Calculated properties

At the r2SCAN+rVV10 level, skippenite (Bi<sub>2</sub>TeSe<sub>2</sub>) (space group R-3m) shows a lattice thermal conductivity along the most conductive direction at 300 K (BTE, r2SCAN) of 2.17 W/(m K). According to DFT-PBEsol, Mg2ZnN2 (space group I4/mmm) has a ΔE<sub>f</sub> of -0.6 eV per atom.